Calculated properties

When the reaction GeH3CH3(g) → GeH2CH3* + H* (dissociative adsorption) at neighbouring atoms of two dimers in one row (bare Ge and bare Ge) on clean Ge(001)-(2×1) (in-plane supercell area 2.56 nm²) is calculated with r2SCAN+rVV10, the transition-state interatomic distance of the Ge–Ge bond made in the reaction is 2.93 Å, the transition-state interatomic distance of the H–Ge bond made in the reaction is 1.74 Å, the transition-state interatomic distance of the Ge–H bond broken in the reaction is 1.83 Å and the lower bound on the TS imaginary frequency is 193 cm-1.